DFT results

PBEsol ΔSCF on r²SCAN geometries run on monoclinic zirconium(IV) oxide (space group P21/c), La_Zr–F_O center, charge 0, on the O site with 3 Zr at 2.05 to 2.16 Å, atom: O with 2 Zr at 1.99 to 2.11 Å and 1 La at 2.25 Å, 2.3 Å from the defect (remark: such values missed their lab check) finished: O 1s XPS chemical shift vs. the equivalent site in the defect-free crystal = -0.29 eV, O 1s binding energy minus its site-averaged value in the defect-free lattice = -0.51 eV
r2SCAN run on Pb2ZrTiO6 (space group R3m), Au on Zr's site (remark: this charge state isn't settled) finished: Q_Bader(Au), q = +3 = 1.68 e